Simulation summary

With PET-MAD-S 1.6+D3(BJ) (machine-learned potential), we obtain for Mg₂AsH (R-3m, rhombohedral) an elastic constant C44 of 12.85 GPa, a Poisson's ratio (Voigt–Reuss–Hill average) of 0.290, an isotropic aggregate V_P of 5.564 km s⁻¹, a polycrystalline shear wave velocity of 3.028 km s⁻¹ and an elastic Debye temperature θ_D of 361.8 K.
With GFN1-xTB (tight binding), we obtain for Ga₃BP₄ (P-4m2, tetragonal) an elastic constant C44 of 52.55 GPa, a Poisson's ratio (Voigt–Reuss–Hill average) of 0.276, a H_V (empirical estimate) of 6.707 GPa, an isotropic aggregate V_P of 6.308 km s⁻¹, a polycrystalline shear wave velocity of 3.509 km s⁻¹ and an elastic Debye temperature θ_D of 430.1 K.
Calculations on Mg3Co2Ga (P4/mmm) with DFT (r2SCAN) (remark: doubtful: it relaxed to a cell whose proportions differ from the given one's by over 8%) yield an elastic constant C44 of 62.72 GPa and a largest on-site spin moment of 1.650 Bohr magnetons.
With PET-OMat-S (machine-learned potential), we obtain for Pd2AgB (R3m) an elastic constant C44 of 41.08 GPa, a Poisson's ratio (Voigt–Reuss–Hill average) of 0.378, an isotropic aggregate V_P of 4.074 km s⁻¹, a polycrystalline shear wave velocity of 1.805 km s⁻¹ and an elastic Debye temperature θ_D of 249.1 K.
Calculations on ScPdAs (F-43m, cubic) with DFT (PBEsol) yield an elastic constant C44 of 60.36 GPa, a Poisson's ratio (Voigt–Reuss–Hill average) of 0.338, an isotropic aggregate V_P of 5.128 km s⁻¹, a polycrystalline shear wave velocity of 2.537 km s⁻¹ and an elastic Debye temperature θ_D of 320.7 K.
With EAM (force field), we obtain for Al₅Ni (P4/mmm, tetragonal) an elastic constant C44 of 36.43 GPa, a Poisson's ratio (Voigt–Reuss–Hill average) of 0.330, an isotropic aggregate V_P of 6.002 km s⁻¹, a polycrystalline shear wave velocity of 3.024 km s⁻¹ and an elastic Debye temperature θ_D of 402.5 K.
Calculations on Nb5Mo (P4/mmm) with PET-OMat-S (machine-learned potential) yield an elastic constant C44 of 4.14 GPa, a Poisson's ratio (Voigt–Reuss–Hill average) of 0.458, an isotropic aggregate V_P of 4.820 km s⁻¹, a polycrystalline shear wave velocity of 1.350 km s⁻¹ and an elastic Debye temperature θ_D of 175.5 K.
Calculations on SrCdZnSi₂ (I-4m2, tetragonal) with SevenNet-l3i5 (machine-learned potential) yield an elastic constant C44 of 13.83 GPa, a Poisson's ratio (Voigt–Reuss–Hill average) of 0.374, an isotropic aggregate V_P of 3.762 km s⁻¹, a polycrystalline shear wave velocity of 1.689 km s⁻¹ and an elastic Debye temperature θ_D of 204.8 K.
With GFN1-xTB (tight binding), we obtain for TlGa₄AlP₆ (P3m1, trigonal) an elastic constant C44 of 28.67 GPa, a Poisson's ratio (Voigt–Reuss–Hill average) of 0.275, an isotropic aggregate V_P of 5.090 km s⁻¹, a polycrystalline shear wave velocity of 2.836 km s⁻¹ and an elastic Debye temperature θ_D of 327.4 K.
Calculations on InAl2BSb4 (P3m1) with MACE-MPA-0 (machine-learned potential) yield an elastic constant C44 of 19.34 GPa, a Poisson's ratio (Voigt–Reuss–Hill average) of 0.317, a H_V (empirical estimate) of 3.367 GPa, an isotropic aggregate V_P of 4.136 km s⁻¹, a polycrystalline shear wave velocity of 2.143 km s⁻¹ and an elastic Debye temperature θ_D of 233.8 K.
Calculations on ZrAgGa₂ (P4/mmm, tetragonal) with SevenNet-l3i5 (machine-learned potential) yield an elastic constant C44 of 25.75 GPa, a Poisson's ratio (Voigt–Reuss–Hill average) of 0.384, an isotropic aggregate V_P of 3.989 km s⁻¹, a polycrystalline shear wave velocity of 1.732 km s⁻¹ and an elastic Debye temperature θ_D of 222.3 K.
With SevenNet-0 (machine-learned potential), we obtain for RbYIn₂Cl₆ (R3, rhombohedral) an elastic constant C44 of 4.53 GPa, a Poisson's ratio (Voigt–Reuss–Hill average) of 0.426, an isotropic aggregate V_P of 2.613 km s⁻¹, a polycrystalline shear wave velocity of 0.940 km s⁻¹ and an elastic Debye temperature θ_D of 97.28 K.
Calculations on Ag₂HgSnSe₄ (I-42m, tetragonal) with DFT (PBEsol) yield an elastic constant C44 of 19.97 GPa, a highest Γ-point phonon frequency of the simulation cell of 220.0 1/cm, a Poisson's ratio (Voigt–Reuss–Hill average) of 0.385, an isotropic aggregate V_P of 3.325 km s⁻¹, a polycrystalline shear wave velocity of 1.440 km s⁻¹ and an elastic Debye temperature θ_D of 160.8 K.
Calculations on RbLiTe (P4/nmm, tetragonal) with PET-OMat-S (machine-learned potential) yield an elastic constant C44 of 8.48 GPa, a Poisson's ratio (Voigt–Reuss–Hill average) of 0.251, an isotropic aggregate V_P of 2.928 km s⁻¹, a polycrystalline shear wave velocity of 1.688 km s⁻¹ and an elastic Debye temperature θ_D of 174.1 K.
With SevenNet-0 (machine-learned potential), we obtain for Ta₂CrMn₃ (R-3m, rhombohedral) an elastic constant C44 of 23.00 GPa, a Poisson's ratio (Voigt–Reuss–Hill average) of 0.424, an isotropic aggregate V_P of 4.464 km s⁻¹, a polycrystalline shear wave velocity of 1.618 km s⁻¹ and an elastic Debye temperature θ_D of 230.0 K.
With PET-MAD-S 1.6 (machine-learned potential), we obtain for Ba₃HfSn₂O₉ (P-3m1, trigonal) an elastic constant C44 of 107.5 GPa, a Poisson's ratio (Voigt–Reuss–Hill average) of 0.229, an isotropic aggregate V_P of 6.262 km s⁻¹, a polycrystalline shear wave velocity of 3.711 km s⁻¹ and an elastic Debye temperature θ_D of 504.7 K.
Calculations on As₂O₂Se (I4/mmm, tetragonal) with SevenNet-0 (machine-learned potential) yield an elastic constant C44 of 18.86 GPa and a Poisson's ratio (Voigt–Reuss–Hill average) of 0.350.
Calculations on scheelite-type ZrGeO₄ with PET-OMAD-S (machine-learned potential) yield an elastic constant C44 of 73.63 GPa, a Poisson's ratio (Voigt–Reuss–Hill average) of 0.319, an isotropic aggregate V_P of 7.452 km s⁻¹, a polycrystalline shear wave velocity of 3.840 km s⁻¹ and an elastic Debye temperature θ_D of 586.7 K.
With SevenNet-0 (machine-learned potential), we obtain for MgYIr2In2 (P-3m1) (remark: doubtful: it relaxed to a cell whose proportions differ from the given one's by over 8%) an elastic constant C44 of 21.30 GPa, a Poisson's ratio (Voigt–Reuss–Hill average) of 0.401, an isotropic aggregate V_P of 3.692 km s⁻¹, a polycrystalline shear wave velocity of 1.498 km s⁻¹ and an elastic Debye temperature θ_D of 186.9 K.
With DFT (PBEsol), we obtain for TaRuAs (F-43m, cubic) an elastic constant C44 of 83.86 GPa, a Poisson's ratio (Voigt–Reuss–Hill average) of 0.346, an isotropic aggregate V_P of 5.134 km s⁻¹, a polycrystalline shear wave velocity of 2.488 km s⁻¹ and an elastic Debye temperature θ_D of 322.6 K.
With PET-OMAD-S (machine-learned potential), we obtain for TiCuSiP (P4/nmm) an elastic constant C44 of 84.20 GPa, a Poisson's ratio (Voigt–Reuss–Hill average) of 0.251, an isotropic aggregate V_P of 6.816 km s⁻¹, a polycrystalline shear wave velocity of 3.932 km s⁻¹ and an elastic Debye temperature θ_D of 548.9 K.
Calculations on ordered LaSb₀.₅As₀.₅ (R-3m, rhombohedral) with PET-OMAD-S (machine-learned potential) yield an elastic constant C44 of 50.13 GPa, a Poisson's ratio (Voigt–Reuss–Hill average) of 0.322, an isotropic aggregate V_P of 3.965 km s⁻¹, a polycrystalline shear wave velocity of 2.032 km s⁻¹ and an elastic Debye temperature θ_D of 214.7 K.
Calculations on Ba₃Ag₂Cd₂As₄ (P-3m1, trigonal) with DFT (r2SCAN) yield an elastic constant C44 of 27.61 GPa, a Poisson's ratio (Voigt–Reuss–Hill average) of 0.244, an isotropic aggregate V_P of 3.833 km s⁻¹, a polycrystalline shear wave velocity of 2.230 km s⁻¹ and an elastic Debye temperature θ_D of 243.1 K.
With PET-OMat-S (machine-learned potential), we obtain for Lu₂PtAg (P4/mmm, tetragonal) an elastic constant C44 of 40.63 GPa, a Poisson's ratio (Voigt–Reuss–Hill average) of 0.321, an isotropic aggregate V_P of 3.261 km s⁻¹, a polycrystalline shear wave velocity of 1.676 km s⁻¹ and an elastic Debye temperature θ_D of 201.4 K.